Calculated properties

Formula & Space group & Method & Calculated band gap [eV] \\
\hline
orthorhombic HgTiO₂Cl₂ & Pmm2, #25 & GW (G0W0 from PBE) & 2.92 \\
trigonal ScAlN₂ (scandium aluminum nitride) & P3m1, #156 & PBE & 3.16 \\